Calculated properties

compound & space group & case & method & remark & isotropic component of the germanium-73 hyperfine tensor [MHz] & anisotropic ⁷³Ge hyperfine coupling constant b (A∥ = a + 2b) [MHz] \\
\hline
zincblende Si$_{0.5}$Ge$_{0.5}$ & - & germanium monovacancy, an ordered alloy, charge -2, spin 1, about D2d symmetry, nucleus: Ge with 4 Si at 2.40 to 2.43 Å, 2.43 Å from the atom with the most spin, mean of 8 alike & DD-PBE0 on HSE06 geometries & a lower, rearranged state exists; the state is in doubt; the isotropic part lacks core polarization & -1.92 & -0.53 \\
diamond-cubic Ge & - & lattice vacancy, at the measured lattice, charge -2, spin 1, about C3v symmetry, nucleus: Ge with 4 Ge at 2.45 to 2.51 Å, 2.51 Å from the atom with the most spin, mean of 6 alike & PBEsol on HSE06 geometries & the ground state is unsure; probably depends on the cell's size; sensitive to the k-mesh; rough, as it's sensitive to the k-mesh; the isotropic part lacks core polarization & -6.14 & -1.16 \\
β-Si3N4 & P63/m & Ge on Si's site next to interstitial O, charge -1, spin 1/2, about C1 symmetry, nucleus: Ge with 4 N at 1.82 to 1.83 Å, part of the defect, 2.71 Å from the atom with the most spin & r2SCAN on HSE06 geometries & this charge is never the stable one; the isotropic part lacks core polarization & 0.20 & -0.18 \\
rutile GeO2 & P42/mnm & vacancy of O, charge +1, spin 1/2, about C2v symmetry, nucleus: Ge with 6 O at 1.87 to 1.91 Å, 3.42 Å from the atom with the most spin, mean of 4 alike & r2SCAN on HSE06 geometries & this charge is never the stable one; the isotropic part lacks core polarization & -12.0 & -0.27 \\